Simulation summary

## α-cristobalite SiO2(101) with a single-silanol density of 4.9 nm⁻², band of the antisymmetric C-H stretch of CH3 bonded to Si (6 modes per cell) at the reacting site before the step O-SiMe3* + Si2Cl6 → O-Si(SiCl3)Cl2* + SiMe3Cl (earlier: SiMe3(NMe2) binds at O-H and loses NMe2 as HNMe2; SiCl3 = trichlorosilyl), 1.6 nm² supercell
rev-vdW-DF2 results
remark: not checked against measurements
infrared intensity I⊥ (per cell, field perpendicular to the surface plane): 14 km/mol